Calculations on Y2AuSi3 in Fmmm, #69 with DFT (r2SCAN) yield a calculated Eg of 0.00 eV.

Calculations on cubic InP in F-43m, #216 with Boltzmann equation in r²SCAN+rVV10 yield an off-diagonal fraction κOD/κL at 300 K (BTE, r2SCAN) of 0.40 %, a κL,max/κL,min at 300 K (r2SCAN, BTE) of 1.00, a smallest principal value of the lattice thermal conductivity tensor at 300 K from the Boltzmann transport equation with r²SCAN of 71.14 W m⁻¹ K⁻¹, a r2SCAN BTE mode-averaged phonon linewidth normalized by frequency at 300 K of 0.28 % and a BTE-calculated mean phonon thermal conductivity κph at 300 K using the r²SCAN functional of 71.14 W m⁻¹ K⁻¹. Experimentally, it has a thermal conductivity of 68 W/(m K) (zincblende, 298 K).

With r²SCAN with the gap of HSE06, with independent particles, we obtain for ordered HgSe0.5S0.5 in P3_221, #154 an extinction coefficient k of the film at 365 nm of 0.68 and a film n at 365 nm of 3.97.

Calculations on RbTlCl4 in I4_1/a, #88 with r²SCAN+rVV10 yield a cell volume per atom of 31.8 Å³ per atom.

With r²SCAN+rVV10, we obtain for La4O4Se2S in Amm2, #38 a rigidity modulus of 37 GPa and a Young's modulus E of 97 GPa.

With perturbation theory (r²SCAN), we obtain for Li2ZnSiTe4 in I-42m, #121 an ε∞ (AMSET input) of 6.5.

Calculations on the (110) surface of Cd6In in P4/mmm with DFT (r2SCAN) yield a surface energy γ of 0.45 J/m^2.

Calculations on YNi3Si2 in P6/mmm, #191 with DFT (r2SCAN) yield a ρ of 6.48 g/cc, a decomposition energy (negative if stable) of 51 meV per atom, an E_coh of 5.29 eV/atom and a DOS at the Fermi level of 0.60 per eV per atom.

Calculations on chalcopyrite CuGaTe2 (temperature: 300) with hybrid DFT (HSE06) yield a BTE-calculated κ_latt in the direction of easiest heat flow at 300 K (DFT-HSE06) of 10.25 W m⁻¹ K⁻¹, a mean phonon thermal conductivity κph at 300 K for isotopically pure material (Boltzmann transport, HSE06) of 10.05 W m⁻¹ K⁻¹, a four-phonon scattering rate normalized to the total rate for heat-carrying phonons at 300 K (BTE at the HSE06 level) of 15.4 %, a phonon mean free path at which the normalized cumulative κL reaches 0.5 (BTE with HSE06, T = 300 K) of 160.2 nm, a κL along a at 300 K (HSE06, BTE) of 9.69 W m⁻¹ K⁻¹ and a κph,b (300 K, HSE06 BTE) of 9.69 W m⁻¹ K⁻¹. When it is measured, the thermal conductivity is 0.064 W/(cm K) (chalcopyrite).

With hybrid DFT (HSE06), we obtain for olivine-type LiMgPO4 a calculated Eg of 7.67 eV.

With r²SCAN+U, we obtain for PtVO3 in P-1, #2 a cell volume per atom of 11.7 Å³ per atom.

With DFT (r2SCAN), we obtain for Sc3Se4 in Cmmm, #65 a line resistivity at 8 nm linewidth and 300 K (square cross-section, r2SCAN with any spin-orbit coupling correction) of 48.1 μΩ·cm, an electron Drude lifetime τD at T = 300 K from r2SCAN, with spin–orbit correction if any of 14.8 fs, a phonon-limited resistivity at 77 K from the Ziman formula (r2SCAN, including any spin-orbit correction) of 3.59 μΩ·cm, a plasma frequency (r2SCAN, with any SOC correction) of 3.40 eV, a (1/ρ)(dρ/dT) of the phonon-limited resistivity at 300 K in r2SCAN with any SOC correction of 0.373 % per K and a ρ_max/ρ_min over directions (r2SCAN, SOC-corrected where applicable) of 1.12.

Calculations on the ordered Ta1.5Nb1.5Sn (10-11) surface in R32, #155 with DFT (r2SCAN) yield a work function Φ of 3.87 eV.

With strained cells' levels (r²SCAN, without spin-orbit coupling), we obtain for As2OS2 in P-1, #2 a CBM deformation potential E_def of 2.1 eV.

With DFT (r2SCAN), we obtain for Gd2S3-type Sc2O3 a ρ of 4.44 g/cc, a decomposition energy (negative if stable) of 151 meV per atom and an E_coh of 7.02 eV/atom. Experimentally, Sc2O3 (Ia-3) has a density of 3.86 g/cm³ (calculated theoretical (pore-free) density) and a cohesive energy of 7.07 eV per atom (heats of formation).

With G0W0@r²SCAN (with r²SCAN's spin-orbit coupling added), we obtain for Mg3HgSe4 in I-42m a calculated direct bandgap Eg,dir (G0W0 with SOC) of 3.03 eV and a smallest vertical gap minus band gap by single-shot GW including spin-orbit effects of 0.00 eV.

With hybrid DFT (HSE06), we obtain for Al2GeTe in I-42d, #122 a κL along a at 300 K (HSE06, BTE) of 23.01 W m⁻¹ K⁻¹, a κph,b (300 K, HSE06 BTE) of 23.01 W m⁻¹ K⁻¹, a c-axis κl at T = 300 K obtained by solving the BTE at the HSE06 level of 21.37 W m⁻¹ K⁻¹, a phonon mean free path at which the normalized cumulative κL reaches 0.5 (BTE with HSE06, T = 300 K) of 377.3 nm, a mean phonon thermal conductivity κph at 300 K for isotopically pure material (Boltzmann transport, HSE06) of 23.68 W m⁻¹ K⁻¹ and a four-phonon scattering rate normalized to the total rate for heat-carrying phonons at 300 K (BTE at the HSE06 level) of 9.2 %.

Calculations on langasite-type Ba3Zn3(TeO6)(PO4)2 with hybrid DFT (HSE06) yield a net spin moment of 0.00 μ_B/atom.

With DFT (r2SCAN), we obtain for the Zr2NiAl3 (21-31) surface in R-3m, #166 a surface energy γ of 2.04 J/m^2.

With r²SCAN+U with the gap of HSE06, with independent particles, we obtain for CuMn2O5 in C2/c, #15 an extinction coefficient k of the film at 193 nm of 1.78 and a film n at 193 nm of 1.65.

Calculations on the (110) surface of Ag2HgGeS4 in I-42m with DFT (r2SCAN) yield a surface energy γ of 0.38 J/m^2.

Calculations on LaHfSbO6 in P312 with DFT (r2SCAN) yield a ρ of 6.84 g/cc, a decomposition energy (negative if stable) of 37 meV per atom and an E_coh of 6.27 eV/atom.

Calculations on tetradymite-type Bi2TeSe2 with r²SCAN+rVV10 yield a κph,a (300 K, r2SCAN BTE) of 2.17 W m⁻¹ K⁻¹, a phonon thermal conductivity along b at 300 K from r²SCAN Boltzmann transport calculations of 2.17 W m⁻¹ K⁻¹, a κph ∥ c (300 K, BTE, r2SCAN) of 0.79 W m⁻¹ K⁻¹, a κ-weighted median phonon MFP (r2SCAN, BTE, 300 K) of 23.0 nm, a direction-averaged phonon thermal conductivity of the isotopically pure crystal at 300 K from the Boltzmann transport equation with r2SCAN of 1.71 W m⁻¹ K⁻¹ and a r2SCAN BTE 4ph share of heat-carrying phonon scattering at T = 300 K of 7.3 %. Experiment gives it a thermal conductivity of 1.45 W/(m K) (n-type, conductivity 8.3e4 S/m) and a thermal conductivity of 1.45 W/(m K) (n-type).

With strained cells' levels (r²SCAN, without spin-orbit coupling), we obtain for Ag2BeSiTe4 in I-42m a CBM deformation potential E_def of 3.0 eV.